First-principles data

crystal; space group; functional; modulus of rigidity (G) [GPa]; elastic modulus (E) [GPa]
monoclinic Zr6Sb2N; C2/m; r2SCAN; 59; 154